Simulation summary

crystal & system & theory & remark & result \\
\hline
amorphous In-Ga-Zn oxide (In:Ga:Zn = 3:2:1) & O atom (bonded to 1 In and 3 Ga; to 3 Ga without the defect; 2.56 Å from the defect) at interstitial H (charge +1; as a hydroxyl; nearest metals Ga at 2.4 Å, Ga at 2.6 Å, Ga at 2.6 Å, In at 2.6 Å and In at 2.9 Å) & DFT-r2SCAN & not checked against measurements; a learned potential made the glass; without the cell's charged background, about 0.2 eV higher per unit of positive charge; with the core hole its sign may differ & initial-state O 1s core-level binding energy shift relative to the O average in the defect-free film 0.40 eV; O 1s BE shift (initial state only, same atom, defective minus pristine) 0.12 eV \\
a-Ga-Zn-O (cation ratio Ga:Zn = 5:1) & O atom (bonded to 3 Ga; 3.27 Å from the defect) at an O vacancy with one H 2.1 Å away (charge -1; as H on metal; the missing O was bonded to 3 Ga; the metals nearest to the vacant site are Ga at 1.5 Å, Ga at 1.6 Å, Ga at 2.1 Å, Ga at 3.2 Å and Zn at 3.3 Å) & DFT-r2SCAN & not checked against measurements; a learned potential made the glass; metals trap two of the electrons; without the cell's charged background, about 0.2 eV higher per unit of positive charge; with the core hole its sign may differ & initial-state O 1s core-level binding energy shift relative to the O average in the defect-free film -0.58 eV; O 1s BE shift (initial state only, same atom, defective minus pristine) -0.53 eV \\
a-In-Zn-O (cation ratio In:Zn = 1:1) & O atom (bonded to 3 In; 3.22 Å from the defect) at an O vacancy holding two H (charge +2; as one H on metal and a hydroxyl; the missing O was bonded to 3 In and 1 Zn; nearest metals Zn at 1.8 Å, In at 2.2 Å, In at 2.3 Å, In at 2.8 Å and In at 3.0 Å) & DFT-r2SCAN & not checked against measurements; a learned potential made the glass; without the cell's charged background, about 0.2 eV higher per unit of positive charge; with the core hole its sign may differ & initial-state O 1s core-level binding energy shift relative to the O average in the defect-free film -0.11 eV; O 1s BE shift (initial state only, same atom, defective minus pristine) 0.13 eV \\
amorphous In-Ga-Zn-O (In:Ga:Zn = 2:1:2) & O atom (of a hydroxyl; neighbours Zn at 1.96 Å (which has 4 O), Zn at 1.96 Å (4 O), Zn at 2.19 Å (5 O); H at 0.978 Å; 0.98 Å from the defect) at interstitial H (charge +1; as a hydroxyl; nearest metals Zn at 2.4 Å, Zn at 2.5 Å, Zn at 2.5 Å, In at 2.6 Å and In at 3.0 Å) & DFT-r2SCAN & not checked against measurements; a learned potential made the glass; includes a lasting rearrangement of the glass; without the cell's charged background, about 0.2 eV higher per unit of positive charge; with the core hole its sign may differ & initial-state O 1s core-level binding energy shift relative to the O average in the defect-free film 0.65 eV; O 1s BE shift (initial state only, same atom, defective minus pristine) 0.26 eV \\
a-Ga-Zn-O (cation ratio Ga:Zn = 2:1) & O atom (bonded to 3 Ga; 3.83 Å from the defect) at interstitial H (charge -1; as H on metal; nearest metals Zn at 1.6 Å, Zn at 1.7 Å, Zn at 2.8 Å, Ga at 3.0 Å and Zn at 3.1 Å) & DFT-r2SCAN & not checked against measurements; a learned potential made the glass; usually not the lowest form at this charge; without the cell's charged background, about 0.2 eV higher per unit of positive charge; with the core hole its sign may differ & initial-state O 1s core-level binding energy shift relative to the O average in the defect-free film 0.43 eV; O 1s BE shift (initial state only, same atom, defective minus pristine) -0.04 eV \\
InGaZnO$_{4}$ (amorphous, quench rate = 3 K/ps) & O atom (bonded to 2 In and 1 Ga; 2.79 Å from the defect) at an O vacancy (charge 0; the missing O was bonded to 2 In and 1 Ga; nearest metals In at 1.4 Å, In at 2.3 Å, Ga at 2.4 Å, In at 3.1 Å and Zn at 3.2 Å) & DFT-r2SCAN & not checked against measurements; a learned potential made the glass; with the core hole its sign may differ & initial-state O 1s core-level binding energy shift relative to the O average in the defect-free film 0.04 eV; O 1s BE shift (initial state only, same atom, defective minus pristine) 0.27 eV \\
amorphous In-Ga-Zn-O (In:Ga:Zn = 1:4:1) & O atom (bonded to 1 In, 2 Ga and 1 Zn; 3.02 Å from the defect) at an O vacancy (charge 0; the missing O was bonded to 1 In and 2 Ga; nearest metals In at 1.2 Å, Ga at 1.6 Å, Ga at 3.2 Å, Ga at 3.3 Å and Ga at 3.4 Å) & DFT-r2SCAN & not checked against measurements; a learned potential made the glass; includes a lasting rearrangement of the glass; with the core hole its sign may differ & initial-state O 1s core-level binding energy shift relative to the O average in the defect-free film 0.34 eV; O 1s BE shift (initial state only, same atom, defective minus pristine) -0.07 eV \\
a-In-Ga-O (cation ratio In:Ga = 3:1) & O atom (neighbours Ga at 1.91 Å (which has 4 O), In at 2.21 Å (6 O), In at 2.21 Å (5 O), In at 2.25 Å (5 O)), defect-free, quenched sample 8 & DFT-r2SCAN & not checked against measurements; a learned potential made the glass & initial-state O 1s core-level binding energy shift relative to the O average in the defect-free film 0.64 eV \\
a-In-Ga-O (cation ratio In:Ga = 1:5) & O atom (bonded to 1 In and 2 Ga; 2.90 Å from the defect) at an O vacancy (charge 0; the missing O was bonded to 1 In and 2 Ga; nearest metals Ga at 1.5 Å, In at 1.8 Å, Ga at 2.3 Å, Ga at 3.2 Å and Ga at 3.4 Å) & DFT-r2SCAN & not checked against measurements; a learned potential made the glass; with the core hole its sign may differ & initial-state O 1s core-level binding energy shift relative to the O average in the defect-free film 0.17 eV; O 1s BE shift (initial state only, same atom, defective minus pristine) -0.12 eV \\
a-In-Ga-O (cation ratio In:Ga = 1:2) & O atom (bonded to 1 In and 2 Ga; 3.63 Å from the defect) at an O vacancy holding two H (charge +2; as one H on metal and a hydroxyl; the missing O was bonded to 3 Ga; nearest metals Ga at 2.0 Å, Ga at 2.1 Å, Ga at 2.3 Å, Ga at 2.8 Å and Ga at 3.1 Å) & DFT-r2SCAN & not checked against measurements; a learned potential made the glass; without the cell's charged background, about 0.2 eV higher per unit of positive charge; with the core hole its sign may differ & initial-state O 1s core-level binding energy shift relative to the O average in the defect-free film -0.26 eV; O 1s BE shift (initial state only, same atom, defective minus pristine) 0.06 eV \\
amorphous In-Zn oxide (In:Zn = 1:3) & O atom (bonded to 2 In and 1 Zn; 3.57 Å from the defect) at an O vacancy (charge 0; the missing O was bonded to 3 In and 1 Zn; nearest metals In at 1.8 Å, In at 2.0 Å, Zn at 2.5 Å, In at 2.7 Å and In at 3.5 Å) & DFT-r2SCAN & not checked against measurements; a learned potential made the glass; it may ionize in a larger cell; with the core hole its sign may differ & initial-state O 1s core-level binding energy shift relative to the O average in the defect-free film -0.36 eV; O 1s BE shift (initial state only, same atom, defective minus pristine) -0.08 eV \\
amorphous In-Ga-Zn oxide (In:Ga:Zn = 2:3:1) & O atom (bonded to 1 In and 3 Ga; 3.00 Å from the defect) at an O vacancy with one H 5.5 Å away (charge +1; as H on metal; the missing O was bonded to 1 In and 2 Ga; the metals nearest to the vacant site are Ga at 1.8 Å, Ga at 2.1 Å, In at 2.3 Å, Ga at 2.8 Å and Ga at 3.3 Å) & DFT-r2SCAN & not checked against measurements; a learned potential made the glass; without the cell's charged background, about 0.2 eV higher per unit of positive charge; with the core hole its sign may differ & initial-state O 1s core-level binding energy shift relative to the O average in the defect-free film 0.53 eV; O 1s BE shift (initial state only, same atom, defective minus pristine) -0.02 eV \\
amorphous In-Ga-Zn oxide (In:Ga:Zn = 2:1:3) & O atom (bonded to 3 In; to 3 In and 1 Zn without the defect; 3.31 Å from the defect) at an O vacancy (charge +2; the missing O was bonded to 3 In and 1 Zn; nearest metals Zn at 2.1 Å, In at 2.2 Å, In at 2.4 Å, In at 2.6 Å and In at 3.5 Å) & DFT-r2SCAN & not checked against measurements; a learned potential made the glass; includes a lasting rearrangement of the glass; without the cell's charged background, about 0.2 eV higher per unit of positive charge; with the core hole its sign may differ & initial-state O 1s core-level binding energy shift relative to the O average in the defect-free film -0.57 eV; O 1s BE shift (initial state only, same atom, defective minus pristine) -0.08 eV \\
amorphous In-Ga-Zn oxide (In:Ga:Zn = 10:1:1) & O atom (bonded to 3 In and 1 Ga; 3.78 Å from the defect) at interstitial H (charge -1; as a hydroxyl; nearest metals Zn at 2.5 Å, In at 2.6 Å, In at 2.8 Å, In at 2.9 Å and In at 3.3 Å) & DFT-r2SCAN & not checked against measurements; a learned potential made the glass; it may ionize in a larger cell; metals trap two of the electrons, and in HSE06 such forms are almost never as stable as charge +1; without the cell's charged background, about 0.2 eV higher per unit of positive charge; with the core hole its sign may differ & initial-state O 1s core-level binding energy shift relative to the O average in the defect-free film 0.64 eV; O 1s BE shift (initial state only, same atom, defective minus pristine) 0.58 eV \\
amorphous Ga-Zn oxide (Ga:Zn = 1:1) & O atom (bonded to 2 Ga and 1 Zn; 2.91 Å from the defect) at an O vacancy (charge +2; the missing O was bonded to 3 Ga; nearest metals Ga at 1.8 Å, Ga at 2.2 Å, Ga at 2.5 Å, Zn at 2.9 Å and Zn at 3.8 Å) & DFT-r2SCAN & not checked against measurements; a learned potential made the glass; includes a lasting rearrangement of the glass; without the cell's charged background, about 0.2 eV higher per unit of positive charge; with the core hole its sign may differ & initial-state O 1s core-level binding energy shift relative to the O average in the defect-free film 0.15 eV; O 1s BE shift (initial state only, same atom, defective minus pristine) 0.06 eV \\
a-In-Zn-O (cation ratio In:Zn = 2:1) & O atom (bonded to 4 In; 3.88 Å from the defect) at interstitial H (charge -1; as a hydroxyl; nearest metals In at 2.4 Å, In at 2.6 Å, Zn at 2.7 Å, Zn at 2.7 Å and In at 2.8 Å) & DFT-r2SCAN & not checked against measurements; a learned potential made the glass; it may ionize in a larger cell; metals trap two of the electrons, and in HSE06 such forms are almost never as stable as charge +1; without the cell's charged background, about 0.2 eV higher per unit of positive charge; with the core hole its sign may differ & initial-state O 1s core-level binding energy shift relative to the O average in the defect-free film -0.34 eV; O 1s BE shift (initial state only, same atom, defective minus pristine) -0.06 eV \\